DFT results

## an O vacancy with added Cl near the interface of Al2O3 on cation-terminated In0.5Ga0.5As(001), 0.1 Å into the In0.5Ga0.5As from interface 1, the upper cation-terminated (001) face of In0.5Ga0.5As against Al2O3
DFT (r2SCAN) results
remark: one site in one model; one charge is only metastable; includes a wider rearrangement of the stack; its depth differs with its charge; the same calculation in HSE06 missed its lab check
thermodynamic charge-state transition energy (+1/0) from the valence band top of In0.5Ga0.5As: 0.78 eV
thermodynamic charge-state transition energy (+1/-1) from the valence band top of In0.5Ga0.5As: 0.33 eV
thermodynamic charge-state transition energy (0/-1) from the valence band top of In0.5Ga0.5As: -0.11 eV